[PBEsol] Bi1 F1 O1 [R-3m, No. 166]: effective mass of electrons = 0.51 m0